Simulation summary

## Ir1 Pt1 Si2 in Pmc21
PBE results
remark: without LO-TO splitting
ω_max(Γ): 435 1/cm

## Al8 Cu3 Ir1 in C222, zinc substitutional on aluminum (next to 11 Al, 2 Cu and 2 Ir), 12.5% Zn doping
PBE results
a: 4.926 Å
lattice constant b: 8.607 Å
lattice parameter c: 8.625 Å
mean distance between the dopant and its 15 nearest neighbours: 2.962 Å
per-atom volume change ΔV/V_0: 0.003 %

## I2 La2 Te1 in R-3m, atomically thin sheet, layer number N = 1
r2SCAN+D3(BJ) results
work function φ: 3.77 eV

## Nb1 Si2 Ti1 in Cmmm
WC results
DOS near E_F (about ±0.2 eV): 0.529 states/eV per atom
avg. Fermi velocity v_F: 4.260 10⁵ m/s

## ordered Ta0.5Nb0.5C in P4/mmm
revPBE results
incompressibility: 307 GPa

## Hf1 O8 Ti2 Zr1 in Imm2
r²SCAN results
a: 6.675 Å
lattice constant b: 6.693 Å
lattice parameter c: 6.199 Å

## Ru (ruthenium metal), (0001) facet, t_film = 10.6 Å
r²SCAN results
remark: doubtful: it includes the strain energy of another functional's geometry
surface energy: 2.79 J m-2

## MgYAg in P31m, neutral Ag-on-Y antisite, 27-atom cell
LDA results
DOS near E_F (about ±0.4 eV): 0.806 states/eV per atom

## Al1 As2 Au1 Li2 in R3m, neutral gold-on-aluminum antisite, supercell size: 24 atoms
PBE+D3(BJ) results
DOS near E_F (about ±0.4 eV): 0.180 states/eV per atom

## ordered SnS0.75Se1.25 in Pm, arsenic substitutional on sulfur (site 1 of 3), site fraction 1/6
r2SCAN+D3(BJ) results
remark: doubtful
substitution energy: 1.83 eV

## Fe2 O3 Sr1(100) in Cmmm, t_film = 7.7 Å
PBEsol results
computed VBM–CBM gap: 0.00 eV

## Hf1 N2 Nb1 in P3m1, zirconium substitutional on hafnium, site fraction 1/9
PBEsol results
a: 3.026 Å
lattice parameter c: 5.496 Å
mean distance between the dopant and its 6 nearest neighbours: 2.264 Å
per-atom volume change ΔV/V_0: 0.148 %

## Ge1 N4 Si1 Sn1 in P21/m
r2SCAN0 results
computed largest eigenvalue gap in the neighborhood of the Fermi level: 4.245 eV
computed energy of the lowest unoccupied state relative to the highest occupied state: 4.245 eV

## MnO2 (manganese dioxide) in P42nm
r²SCAN results
a: 4.391 Å
lattice parameter c: 2.863 Å

## O1 Se1 Zr1(100) in P4/nmm, t_film = 7.3 Å
PBE results
remark: doubtful: it includes the strain energy of another functional's geometry
surface energy: 0.78 J m-2

## Al3 As5 Ga3 Sb1 in P3m1, neutral interstitial aluminum, supercell size: 36 atoms
PBE results
remark: doubtful
total magnetization of the cell: 0.191 μ_B
highest spin magnetic moment among all atomic sites: 0.007 μ_B

## MoTe2 (molybdenum ditelluride), tungsten substitutional on molybdenum in a sheet, site fraction 1/12
HSE06 results
computed largest eigenvalue gap in the neighborhood of the Fermi level: 1.713 eV
computed energy of the lowest unoccupied state relative to the highest occupied state: 1.713 eV

## TaNb in Cmmm
optB88-vdW results
remark: doubtful: it includes the strain energy of another functional's geometry
formation energy from the elements: 0.01 eV per atom

## Ba3 O12 Sn4 Sr1 in P-42m
MACE-MPA-0 (machine-learned potential) results
highest Γ-point phonon frequency of the simulation cell: 694.4 1/cm

## Rb2SnF6 in P-3m1
PBE0@PBE results
computed lowest direct band-gap energy E_dir: 8.282 eV

## C15 HfZn2, zirconium substitutional on hafnium, site fraction 1/8
PBEsol results
remark: doubtful
DOS near E_F (about ±0.4 eV): 0.890 states/eV per atom

## GaIn3Sb4 in Amm2, neutral Sb vacancy (next to 2 Ga and 2 In), 32-atom cell
PBEsol results
mean outward NN displacement Δr around the defect: -0.104 Å
maximum host-atom displacement: 0.718 Å

## Ce1 O8 Zr3 in Pm-3m
r²SCAN results
hole conductivity effective mass (directional harmonic mean): 1.489 m₀
Hill shear modulus: 102.6 GPa
Young's modulus (Voigt–Reuss–Hill average): 269.2 GPa
highest Γ-point phonon frequency of the simulation cell: 674.1 1/cm
ν_VRH: 0.312
longitudinal sound speed in the polycrystalline material: 7.611 km s⁻¹

## rock-salt ScSb in Fm-3m, (001) surface, 5.9 Å film
PET-MAD-S 1.6 (machine-learned potential) results
surface energy: 0.58 J m-2